DFT results

CdHgMg2Se4 (#121)
functional: r2SCAN and r2SCAN+rVV10
remark: signs depend on the cell's orientation
electrons' part of the Pockels coefficient (r41): 2.67 pm/V
electrons' part of the Pockels coefficient (r63): 2.59 pm/V

SmKP2S6 (#4)
functional: r²SCAN
elastic constant (C11): 47.6 GPa
elastic constant (C12): 16.9 GPa
elastic constant (C13): 12.9 GPa
elastic constant (C22): 43.4 GPa
elastic constant (C23): 14.9 GPa
elastic constant (C33): 28.2 GPa